We ran DFT (PBEsol) on Ir₂VTiY (I4̄m2, No. 119) and found that its single-crystal elastic constant C33 is 246.3 GPa, its single-crystal elastic constant C44 is 47.80 GPa, its νH is 0.361, its longitudinal wave velocity of the polycrystalline aggregate is 4.802 km s⁻¹, its polycrystalline shear wave velocity is 2.236 km s⁻¹ and its Debye temperature derived from elastic moduli is 285.4 K. We ran AM05 on CrLiRb₂I₆ (P3̄m1, No. 164) (-0.75% biaxial strain in the (0001) plane) and found that its maximum site-projected spin moment is 2.990 μB. We ran DFT (r2SCAN) on ZnPd₂FeSc₄ (R3̄m, No. 166) and found that its density of electronic states g(E) within roughly 0.2 eV on either side of the Fermi level is 0.561 states/eV per atom, its G_VRH is 45.88 GPa, its Young's modulus E in the Hill approximation is 120.8 GPa, its single-crystal elastic constant C11 is 171.5 GPa, its single-crystal elastic constant C12 is 85.32 GPa and its single-crystal elastic constant C13 is 76.44 GPa. We ran DFT (PBEsol) on Zn₄Cd₂S₅Te (P3, No. 143) (on the lattice of Mg2Zn4S5Te) and found that its computed electronic band gap is 1.65 eV. We ran HSE12+SOC on WSnS4 (Cm) and found that its computed electronic band gap is 0.00 eV. When Zn₂Be₂STe₃ (Pmm2, No. 25) is calculated with DFT-LDA, the computed electronic band gap is 1.43 eV. We ran rMS-RPBEl on VMnInF₆ (P312, No. 149) (-3.6% uniaxial strain along [11-20]) and found that its net magnetization is 0.78 Bohr magnetons per atom. We ran MACE-MPA-0 (machine-learned potential) on As2Ir2O7 (Fd-3m) and found that its minimum optical phonon frequency ω_min at the Γ point (imaginary modes negative) is -292.8 cm-1. When AlTi₄C₂O (P6̄m2, No. 187) is calculated with DFT (PBEsol), the enthalpy of formation is -1.34 eV atom⁻¹. When Au₃Ag₃O₄ (R3̄m, No. 166) is calculated with DFT-LDA, the density of electronic states g(E) within roughly 0.2 eV on either side of the Fermi level is 0.734 states/eV per atom. We ran DFT (PBEsol) on ZnBaC₂O₆ (R3̄m, No. 166) and found that its enthalpy of formation is -1.90 eV atom⁻¹. When In4STe5 (C2/m) is calculated with MACE-MPA-0 (machine-learned potential), the enthalpy of formation is -0.27 eV atom⁻¹. When NiV2Ge2 (C2/m) is calculated with AM05 (remark: doubtful: it includes the strain energy of another functional's geometry), the enthalpy of formation is -0.23 eV atom⁻¹. We ran HSE12 on AlCu₃CdMg (P6₃mc, No. 186) and found that its volume per atom is 15.0 Å^3/atom. We ran SevenNet-0+D3(BJ) (machine-learned potential) on C10H2Cl2O2S2 (C2/c) (remark: doubtful: it relaxed to a cell whose proportions differ from the given one's by over 8%) and found that its enthalpy of formation is -0.15 eV atom⁻¹. When Ni₅Pd₂Fe (I4/mmm, No. 139) (at 6 GPa) is calculated with DFT (PBEsol), the volume change is -2.580 %. We ran DFT (r2SCAN) on AlAg₇ (Fm3̄m, No. 225) and found that its density of electronic states g(E) within roughly 0.2 eV on either side of the Fermi level is 0.189 states/eV per atom. When Bi₂Fr₉Sb (Immm, No. 71) is calculated with hybrid DFT (HSE06), the lattice constant a is 6.766 Å, the lattice parameter b is 9.578 Å, the lattice parameter c is 20.30 Å, the ρ is 6.428 g cm⁻³ and the mean nearest-neighbour distance is 4.110 Å. We ran SevenNet-0 (machine-learned potential) on MoP2 (Cmc21) (+0.8% biaxial strain in the (001) plane) and found that its ΔE vs. the undeformed cell is 0.911 meV per atom and its average in-plane normal stress (+ tensile, − compressive) is 1.341 GPa. We ran RPA@PBEsol on FeTi₂N (R3̄m, No. 166) (remark: doubtful: it includes the strain energy of another functional's geometry) and found that its enthalpy of formation is -0.88 eV atom⁻¹. When Hg₂Pb₂STe₃ (C2/m, No. 12) is calculated with DFT (r2SCAN), the enthalpy of formation is -0.24 eV atom⁻¹. We ran AM05 on Nb₂CoLaO₇Br (P4/mmm, No. 123) and found that its density of electronic states g(E) within roughly 0.4 eV on either side of the Fermi level is 0.389 states/eV per atom, its electron spin polarization in an energy window around EF is -75.75 % and its maximum site-projected spin moment is 2.507 μB. When NaKRbAs (P6₃mc, No. 186) is calculated with DFT (r2SCAN), the onset of the high-absorption region (α ≥ 10/μm) is 1.896 eV, the reflectance at 589 nm is 34.59 %, the refractive index at 589 nm is 3.357, the optical constant k at λ = 589 nm is 1.244, the refractive index at 193 nm is 0.736 and the optical constant k at λ = 193 nm is 0.868. We ran DFT (PBEsol) on SnNb₂Ba₃O₉ (P3̄m1, No. 164) (-1% biaxial strain in the (10-10) plane) and found that its volume per atom is 13.6 Å^3/atom. We ran SCAN on Nb8Ru (I4/mmm) and found that its density of electronic states g(E) within roughly 0.2 eV on either side of the Fermi level is 0.955 states/eV per atom. We ran MACE-MPA-0 (machine-learned potential) on Al₂Ga₂B₃P₇ (R3m, No. 160) and found that its single-crystal elastic constant C44 is 41.77 GPa, its νH is 0.302, its calculated Vickers hardness (empirical relation) is 6.880 GPa, its longitudinal wave velocity of the polycrystalline aggregate is 7.129 km s⁻¹, its polycrystalline shear wave velocity is 3.796 km s⁻¹ and its Debye temperature derived from elastic moduli is 494.9 K. When SnSi₆C₃Ge₄ (Cm, No. 8) is calculated with DFT (PBEsol), the volume per atom is 16.1 Å^3/atom. When rhombohedral FeBiO₃ (+1% biaxial strain in the (11-20) plane) is calculated with DFT (r2SCAN), the maximum site-projected spin moment is 3.883 μB, the ΔE vs. the undeformed cell is 1.292 meV per atom and the average in-plane normal stress (+ tensile, − compressive) is 1.632 GPa. Measurements on unstrained FeBiO3 (R3c) find an ordered moment of 3.75 μB (for Fe). We ran DFT (PBEsol) on Al₂Tl₄MgCa₂ (P1, No. 1) and found that its ρ is 7.285 g cm⁻³ and its mean nearest-neighbour distance is 2.925 Å. We ran DFT (PBEsol) on Cu₂RuV (P4/mmm, No. 123) and found that its volume per atom is 12.2 Å^3/atom. When monoclinic NbAlO₄ (+3% shear strain between [100] and [010]) is calculated with HSE06+BSE, the electron–hole binding energy of the lowest direct excitonic state is 1.100 eV, the lowest dipole-allowed exciton energy is 4.523 eV and the n_BSE(589 nm) is 2.075. When ZrTiGe2O8 (I-4) (-1.2% biaxial strain in the (001) plane) is calculated with hybrid DFT (HSE06), the volume per atom is 9.8 Å^3/atom.